Simulation summary

Zr2NbB6 in P6/mmm
functional: r²SCAN
Zr 4d partial density of states at the Fermi level per eV per Zr atom: 0.38
Nb 4d partial density of states at the Fermi level per eV per Nb atom: 0.67
B 2p partial density of states at the Fermi level per eV per B atom: 0.077

Ta2Fe3Ge in P63/mmc
functional: r²SCAN
absorption cross section per unit volume of a small sphere in water from 400 to 700 nm: 13 μm²/μm³
absorption cross section per unit volume of a small sphere in water from 700 to 1350 nm: 4.1 μm²/μm³